First-principles data

Within PBE+D3(BJ), a Sb-on-Se substitution in rubidium lutetium selenide (RbLuSe2) (space group R-3m) (1-in-14 replacement) is found to have a M_tot per cell of 1 μB and a largest atomic spin magnetic moment of 0.473 μB. Within rev-vdW-DF2, a sheet of MnNiP2S6 (space group C2) (1 layer) is found to have an E_f of -0.33 eV/atom. C3GeSi4 (space group P-43m) was studied in PBE+rVV10L (remark: doubtful), where its near-Fermi-level density of states (DOS, window half-width ≈ 0.4 eV) equals 0.118 states/eV per atom. Au substituting for Pt in hcp Pt (space group P63/mmc) (1 in 36) was studied in DFT (r2SCAN), where its unit-cell edge length a equals 2.741 angstrom, its c-axis lattice parameter equals 4.767 angstrom, its mean distance between the dopant and its 12 nearest neighbours equals 2.817 angstrom and its volume change per atom equals 0.320 %.